When O adatom on Ir(211) already carrying 1.8 CH2CHCH2 species/nm² (cell cross-section 1.09 nm^2) is calculated with optB88-vdW//rev-vdW-DF2 (remark: the same calculation in rev-vdW-DF2 missed its lab check on clean surfaces), the energy of formation from H2O(g) and H2(g) is -0.17 eV and the coverage-induced change in adsorption energy from the clean surface (positive if weaker) is 0.09 eV.
When a strontium vacancy defect in antiferrodistortive strontium titanium oxide (total magnetization (μB): 1 for q = -1, 0 for q = -2) is calculated with DD-r²SCAN + one-dimensional multiphonon theory with HSE06 coupling (remark: one charge is never the lowest (negative U); depends on the cell's size; may include a distortion of the host itself; such values missed their lab check badly, and real capture can be far faster), the σ_n(T = 300 K) for direct multiphonon capture of an electron at a defect of charge -1 is 2.6e-23 cm².
We ran ωB97M-V//ωB97X-D3(BJ) on gaseous AsO(OH)2 (name: dihydroxooxoarsenic) (remark: spin-contaminated) and found that its O(2p) character of the hole left by vertical ionisation is 47 %, its As(4p) character of the hole left by vertical ionisation is 25 % and its As(4s) character of the hole left by vertical ionisation is 22 %.
When a substrate-free ZrO2 film with a thickness of 6 cation layers, cut parallel to the (100) plane of the polar Pca21 crystal (polar axis c, 1×2 cell, bare surfaces, 1 Sn substituting for Zr per 51 Å² cell, dopants in the second cation layer) is calculated with one-shot HSE06 on r²SCAN+rVV10 orbitals and geometries (remark: the same calculation in r2SCAN+rVV10 missed its lab check; the doped film is only metastable with the dopants in the middle), the segregation energy from the film's middle (negative if favorable) is -0.055 eV per Sn.
We ran HISS on gold at the silicon position in 3C-carborundum (total magnetization (μB): 3 for q = 0, 2 for q = -1) (remark: the spin is unsure) and found that its ΔQ (0/-1) is 1.02 amu^½ Å and its max. atomic displacement, 0/-1 is 0.06 angstrom.
We ran r²SCAN+rVV10 on the band of the bend of OH bonded to two Hf (the 2nd highest in wavenumber of 6 such; one mode per cell) at the reacting site after the step O-H* + TaCl5 → O-TaCl4* + HCl on hydroxylated m-HfO2(-111) (2.3 terminal OH and 2.3 μ-OH per nm²) (supercell cross-section 1.3 nm²) (remark: not checked against measurements; the product may have lower forms) and found that its IR intensity per cell with the field normal to the surface is 3.2 km/mol.
We ran harmonic transition-state theory on rev-vdW-DF2 on the reaction Rh(EtCp)* + O* → Rh* + cyclo[C(CH2CH3)(O)CHCHCHCH]* on Rh(211) (remark: this method missed its lab check on barriers; an adsorbate's ring lies on the surface, and has nearly left its metal; the saddle is only one stage's, and another may be higher; DFT didn't follow the whole path) and found that its log₁₀(k_1/s⁻¹), forward step, per site with θ = 1 for each adsorbed reactant, T = 200 °C is -9.5, its log₁₀(k_1/s⁻¹), forward step, per site with θ = 1 for each adsorbed reactant, T = 300 °C is -5.7 and its log₁₀(k_1/s⁻¹), forward step, per site with θ = 1 for each adsorbed reactant, T = 400 °C is -3.0.
We ran RPBE ΔSCF on r²SCAN+rVV10 geometries on a Mo atom (bonded to 4 Ta of the surface) of reacted MoCl5 (split into Mo (on Ta) and 5 × Cl (on Ta)) on pristine tantalum (110) substrate (surface coverage 0.81 nm⁻²) (remark: not checked against measurements; other products may be lower; less sure for a transition metal in a compound) and found that its Mo 3d5/2 core-level shift vs. Mo bonded to 6 C in gaseous molybdenum hexacarbonyl (adsorbate-free surface work function added) is -3.34 eV.
When an O atom (bonded to 3 Zn; 3.97 Å from the defect) at an O vacancy holding two H (charge +2; as one H on metal and a hydroxyl; the missing O was bonded to 2 Ga and 1 Zn; nearest metals Ga at 1.7 Å, Zn at 2.0 Å, Ga at 2.9 Å, Zn at 3.0 Å and Ga at 3.3 Å) in amorphous gallium-zinc oxide (1:5 Ga:Zn) is calculated with LAK on r²SCAN geometries (remark: such values missed their lab check; a learned potential made the glass), the ¹⁷O quadrupolar coupling constant C_Q is 4.41 MHz.
We ran HISS on the Ga vacancy-3H complex in the near-interface region of Al2SiO5 on GaN(0001) (interface 1 (Al2SiO5 on Ga-polar GaN(0001)), 3.5 Å into the GaN) (remark: one site in one model; a metastable level in HSE06; includes a wider rearrangement of the stack; an unsure charge correction; its depth differs with its charge; the same calculation in HSE06 missed its lab check) and found that its thermodynamic charge-state transition energy (+5/+4) from the valence band top of GaN is 2.15 eV, its thermodynamic charge-state transition energy (+4/+3) from the valence band top of GaN is 1.89 eV and its thermodynamic charge-state transition energy (+3/+2) from the valence band top of GaN is 2.10 eV.
We ran r²SCAN+rVV10//rev-vdW-DF2 on the reaction Al(C2H5)(acac)* → Al(C2H5)* + acac* on Al-terminated Ni2Al3(10-11) (acac: acetylacetonate) (remark: the same calculation in rev-vdW-DF2 missed its lab check) and found that its activation energy (E_a) relative to the adsorbed reactant state is 1.44 eV.
We ran DFT (LDA) on perovskite CaTiO3 with 4 Ca replaced by Na and 4 Ti by Nb in a supercell of 8 formula units (one SQS supercell relaxed to zero stress, P1 symmetry, pseudocubic a ≤ b ≤ c) (remark: not checked against measurements; the perovskite cell's tilts and polarity may come from its cation order) and found that its average cation–anion–cation bond angle between linked octahedra is 153.6 deg and its largest deviation of α, β or γ from 90° is 1.2 deg.
When a defect pair of beryllium at the aluminum position and sulfur at the nitrogen position in 2H-aluminium nitride (charge +1, spin 1/2, about Cs symmetry, nucleus: N with 3 Al at 1.90 Å, with the most spin) is calculated with DD-PBE0 on HSE06 geometries, the isotropic hyperfine parameter A_iso of ¹⁴N is 21.8 MHz, the axial part b of the ¹⁴N hyperfine interaction (A∥ = a_iso + 2b) is 34.8 MHz, the ¹⁴N NQCC is 5.66 MHz and the spin density integrated over the atom's Voronoi cell is 0.750 electrons.
When La_Sr-doped cubic SrTiO3 (Pm-3m) at 12.5% Sr-site occupancy (2.1×10^21 cm^-3) (periodic dopants in charge state q = 0, undoped lattice parameters from r2SCAN, w/o SOC) is calculated with LAK on r²SCAN geometries (remark: not checked against measurements; forms that distort the whole host were lower), the Fermi level position with respect to the conduction band edge (E_F − E_c) is 0.213 eV.
We ran rev-vdW-DF2 on the reaction HI* → H* + I* on Mo(110) precovered with 2.7 CH2CHCH2 per nm² (1.12 nm² cell) (remark: this method missed its lab check on clean surfaces' barriers; the clean surface was searched harder than the layer; the clean surface's value is doubtful) and found that its TS energy shift, covered minus clean surface, gas-referenced is 0.41 eV.
When the aqueous conversion of [Ge(C2O4)2(OH)(H2O)]⁻ (octahedral, singlet, ligand bound by 4 carboxyl O) to [Ge(C2O4)2(OH)]⁻ (trigonal bipyramidal, singlet, ligand bound by 4 carboxyl O) (balanced by liquid water; ligand, in any protonation state: oxalate) is calculated with ωB97M-V/SMD//B3LYP-D4 with no outer waters (remark: not checked against measurements), the standard Gibbs energy change at 25 °C is 10.9 kJ mol⁻¹.